At the r2SCAN+SOC level, monoclinic indium monoselenide [C2/m, monoclinic] (remark: doubtful: it includes the strain energy of another functional's geometry) shows an energy relative to the P63/mmc phase of 33.43 meV/atom.
At the DFT-HSE06 level, Mo2GaC [P-6m2, hexagonal] (remark: doubtful: it includes the strain energy of another functional's geometry) shows an energy relative to the P63/mmc phase of 71.48 meV/atom.